Computed values

| Compound | Symmetry | System | Functional | Remark | Result |
|---|---|---|---|---|---|
| USi3 | Pm-3m | Zr substituting for U, 1 in 8 | r2SCAN+SOC | - | density of states within about 0.4 eV of the Fermi level 0.715 states/eV per atom |
| CaIrAl4Si2 | P4/mmm | neutral Ir-on-Al antisite, 32-atom cell | DFT (PBEsol) | - | density of states within about 0.4 eV of the Fermi level 0.274 states/eV per atom |
| monoclinic Al3GaH4Na4P4 | Cm, no. 8 | - | HSE06 hybrid DFT | doubtful: it includes the strain energy of another functional's geometry | energy of mixing from NaAlPH and NaGaPH in the P63mc structure 0.628 meV/atom |
| Ta2BSe2 | - | P substituting for Se in a sheet, 1 in 14 | DFT (PBEsol) | doubtful | work function 5.09 eV |